Computed values

DFT (LDA) gives MgSnGe2O4 (Amm2, orthorhombic) (remark: doubtful: the cell and its end members may not have kept one structure) an energy relative to the composition-weighted average of MgSn3O4 and MgGe3O4 in their Amm2 forms of 20.84 meV/atom.